DFT results

With r2SCAN+rVV10 with HSE06 band edges, we obtain for I41/a CaZnF4(101) on Pm-3m Ca3PN(110) a valence band step from the substrate to the film of -7.07 eV and a conduction band step from the substrate to the film of -0.863 eV.
With r2SCAN+rVV10 with HSE06 band edges, we obtain for cubic GaAs(111)B on hexagonal CdS(10-10) a valence band step from the substrate to the film of 1.28 eV and a conduction band step from the substrate to the film of 0.395 eV.
With r2SCAN+rVV10 with HSE06 band edges, we obtain for Amm2 BaTiO3(010) on Fm-3m HfO2(110) a valence band step from the substrate to the film of -0.422 eV and a conduction band step from the substrate to the film of -2.34 eV.
With r2SCAN+rVV10 with HSE06 band edges, we obtain for monoclinic BiO2(11-1) on tetragonal SnO2(110) a valence band step from the substrate to the film of 0.424 eV and a conduction band step from the substrate to the film of -0.120 eV.
Calculations on P63/mmc BaAgP(0001) on P63/mmc MoTe2(0001) with r2SCAN+rVV10 with HSE06 band edges yield a valence band step from the substrate to the film of 1.37 eV and a conduction band step from the substrate to the film of 0.895 eV.
Calculations on Fm-3m MgO(100) on F-43m LuNiSb(100), fit 3 with r2SCAN+rVV10 with HSE06 band edges yield a valence band step from the substrate to the film of -4.23 eV and a conduction band step from the substrate to the film of 2.12 eV.
Calculations on monoclinic SrSiO3(100) on monoclinic Ca3V2O8(100), coincidence cell 2 with r2SCAN+rVV10 with HSE06 band edges yield a valence band step from the substrate to the film of -0.598 eV and a conduction band step from the substrate to the film of 0.857 eV.
With r2SCAN+rVV10 with HSE06 band edges, we obtain for cubic GaAs(110) on cubic SrTe(100) a valence band step from the substrate to the film of 0.184 eV and a conduction band step from the substrate to the film of -0.708 eV.